DFT results

We ran ωB97X-D3(BJ) on the gas-phase conversion of Nb(CH3O)3F2 to Nb(CH3O)4F via protonolysis by CH3OH with release of HF and found that its d(Nb–O) of the new bond in the first product is 1.88 angstrom, its BO_Mayer(Nb–O) of the new bond in product 1 is 0.96, its Hirshfeld partial charge on the Nb atom of the first product is 1.01 e, its H-F distance (new bond, second product) is 0.93 angstrom and its Mayer bond order of the second product's new hydrogen–fluorine bond is 0.97.